Calculated properties

Crystal  Space group  Case  Method  Result
LaScSn6  P4/mmm  -  HSE06  density of states within about 0.4 eV of the Fermi level 0.457 states/eV per atom
Hf₂Zr₃CrN₆  P3̄m1  Mo(Hf), 1 in 6  HSE06  density of states within about 0.4 eV of the Fermi level 0.211 states/eV per atom; spin polarisation near the Fermi level -7.72 %; largest spin moment on one atom 2.549 μB
Y6BiO12  R-3  S substituting for O (3-fold site), 8.33% S  PBEsol  density of states within about 0.4 eV of the Fermi level 0.318 states/eV per atom
Mg₂YAg  Cmcm  neutral Oᵢ, 32-atom cell  r2SCAN+rVV10  density of states within about 0.4 eV of the Fermi level 0.545 states/eV per atom
Ti₄NbC₃N₂  R3̄m  vanadium on the Ti site (site 1 of 2), 1 in 16  r2SCAN  density of states within about 0.4 eV of the Fermi level 0.320 states/eV per atom
La2RuFeSi4  Amm2  neutral Ru vacancy, 32-atom cell  r2SCAN  density of states within about 0.4 eV of the Fermi level 0.520 states/eV per atom
Mg₄Pt₅Cu  P4/mmm  neutral Bᵢ, 40-atom cell  r2SCAN+D3(BJ)-ATM  density of states within about 0.4 eV of the Fermi level 0.218 states/eV per atom
ThSi2-type yttrium disilicide  -  Mn incorporated on the Y sublattice, 1 of 10 replaced  HSE06  density of states within about 0.4 eV of the Fermi level 0.353 states/eV per atom; spin polarisation near the Fermi level -0.04 %; net spin moment of the cell 4.417 μB; largest spin moment on one atom 4.384 μB